* CrLiF6 (P-1): r2SCAN+U+rVV10 compression modulus 18 GPa
* LiBi4S7 (C2/m), (11-2) surface: r2SCAN+rVV10 surface energy per unit area 0.31 J/m²
* Cs2TcO3F3 (R3m): r2SCAN meta-GGA atomic volume 20.9 Å^3/atom
* Cd7PtMg8Si16P32 (P-4): r2SCANh E_f -0.42 eV per atom
* Ge9Te2 (P-4m2): r2SCAN+rVV10 calculated density 5.38 g/cm³, energy relative to competing phases 38 meV atom⁻¹, atomization energy per atom 3.76 eV per atom, DOS(E_F) 0.08 per eV per atom
* Al3YC3 (R3m): r2SCANh calculated E_g^dir 1.69 eV, calculated E_g (with SOC) 0.85 eV, calculated density 3.91 g/cm³, energy relative to competing phases 11 meV atom⁻¹
* TlGeF3 (R3m): r2SCAN+rVV10 calculated density 6.03 g/cm³, energy relative to competing phases 125 meV atom⁻¹, atomization energy per atom 3.93 eV per atom
* YIn2B3O9 (P-3c1), neutral point defect V_O: r2SCAN meta-GGA total magnetic moment difference (cell with one vacancy minus perfect cell) 0.00 μB